Computed values

formula, case, functional, remark, result
tetragonal polymorph of ZrO2 (P42/nmc) with 6.25% of its cation sites taken by Sc and 6.25% by Nb, "stress-free, one quasi-random Zr28Sc2Nb2O64 cell", r²SCAN+rVV10, -, mean atomic charge of Sc from Bader analysis 2.14 e; mean atomic charge of Zr from Bader analysis 2.70 e; mean atomic charge of Nb from Bader analysis 2.85 e; mean atomic charge of O from Bader analysis -1.34 e
"ZrO2 + 3.12 at.% Sc + 3.12 at.% Nb (cation basis), orthorhombic Pbca, antipolar", "stress-free, one quasi-random Zr30ScNbO64 cell", r²SCAN+rVV10, -, mean atomic charge of Sc from Bader analysis 2.14 e; mean atomic charge of Zr from Bader analysis 2.69 e; mean atomic charge of Nb from Bader analysis 2.88 e; mean atomic charge of O from Bader analysis -1.34 e
"scandium-doped HfO2, monoclinic P21/c polymorph, 6.25% cation-site substitution, 1.56% of O sites vacant as compensation", "clamped to the polar phase's (001) plane at -2% biaxial strain, in its own lowest orientation, one quasi-random Hf30Sc2O63 cell", r²SCAN+rVV10, -, mean atomic charge of Sc from Bader analysis 2.10 e; mean atomic charge of Hf from Bader analysis 2.71 e; mean atomic charge of O from Bader analysis -1.36 e
monoclinic P21/c HfO2 co-doped with Sc (6.25%) and W (3.12%) on the cation sublattice, "stress-free, one quasi-random Hf29Sc2WO64 cell", r²SCAN+rVV10, -, mean atomic charge of Sc from Bader analysis 2.12 e; mean atomic charge of Hf from Bader analysis 2.72 e; mean atomic charge of W from Bader analysis 3.14 e; mean atomic charge of O from Bader analysis -1.35 e
polar orthorhombic Hf0.5Zr0.5O2 (space group 29) with cation-site Sc at 6.25% and compensating O vacancies on 1.56% of the O sublattice, "(001) film at -3% biaxial strain, one quasi-random Hf15Zr15Sc2O63 cell", r²SCAN+rVV10, -, mean atomic charge of Sc from Bader analysis 2.10 e; mean atomic charge of Hf from Bader analysis 2.72 e; mean atomic charge of Zr from Bader analysis 2.68 e; mean atomic charge of O from Bader analysis -1.35 e
polar orthorhombic (Pca21) ZrO2 with Sc on 3.12% of the cation sites and V on 3.12% of the cation sites, "stress-free, one quasi-random Zr30ScVO64 cell", r²SCAN+rVV10, -, mean atomic charge of Sc from Bader analysis 2.14 e; mean atomic charge of Zr from Bader analysis 2.69 e; mean atomic charge of V from Bader analysis 2.36 e; mean atomic charge of O from Bader analysis -1.33 e
"Sc-doped, O-deficient tetragonal ZrO2 (P42/nmc) with Sc on 6.25% of cation sites and compensating vacancies on 1.56% of O sites", "clamped to the polar phase's (111) plane at +3% biaxial strain, in its own lowest orientation, one quasi-random Zr30Sc2O63 cell", r²SCAN+rVV10, "the tetragonal cell is distorted, and is tetragonal only on average", mean atomic charge of Sc from Bader analysis 2.11 e; mean atomic charge of Zr from Bader analysis 2.69 e; mean atomic charge of O from Bader analysis -1.35 e